We ran ωB97M-V/SMD//B3LYP-D4 on the third intermediate in the aqueous cleavage of the Ge-N bond of GeF3-NH2 (a cluster model of the oxidised surface of a nitride of Ge) by OH⁻ (3 further explicit waters, etchant at 1 mol/L, associative path; at this point: adduct) and found that its WBI(Ge–N_leaving) is 0.44, its partial charge on the central Ge from IAO population analysis is 1.78 e and its IAO-derived partial atomic charge on the N being displaced is -0.75 e.